DFT results

r2SCAN meta-GGA predicts that rock-salt TiC [Fm-3m] (at 9 GPa) (remark: without LO-TO splitting) has a highest optical phonon frequency at Γ of 543 cm^-1. PET-MAD-S 1.6 (machine-learned potential) gives Sc4InN5 [C2/m] a Voigt–Reuss–Hill shear modulus of 140.0 GPa, an E$_{VRH}$ of 336.9 GPa, a ν (Hill average) of 0.203, a longitudinal acoustic velocity (polycrystalline average) of 8.473 km/s, a speed of sound (shear waves, polycrystal) of 5.170 km/s and an elastic-constant Debye temperature T$_{D}$ of 751.7 K. SevenNet-0 (machine-learned potential) predicts that the Zr-Mn-Bi compound Zr$_{3}$Mn$_{3}$Bi$_{2}$ [R32, rhombohedral] has a volume per atom of 19.7 A^3/atom. r2SCAN meta-GGA predicts that Nb4W2C3 [C2/m] has a volume per atom of 13.5 A^3/atom.